Crystal & Symmetry & System & Method & Theoretical electronic band gap [eV] \\
\hline
Ni3ZnC & Pm-3m & +1.6% biaxial strain in the (001) plane, other dimensions held & r2SCAN-L & 0.0 \\
cristobalite-type boron arsenate & - & +2.4% biaxial strain parallel to (110), zero out-of-plane strain & HSE06 & 6.7 \\
Fe5Ga & Cmmm & - & HSE06 & 0.0 \\
Nb4ZnC2P & P-6m2 & - & AM05 & 0.0 \\